DFT results

Mn$_3$P, (001) surface slab, about 9 Å thick, with iron in place of the outermost manganese
functional: GGA-PBEsol
remark: doubtful
near-Fermi-level density of states (DOS, window half-width ≈ 0.2 eV): 0.895 states/eV per atom
spin polarization near the Fermi level: -3.13 %
maximum site-projected spin moment: 2.624 Bohr magnetons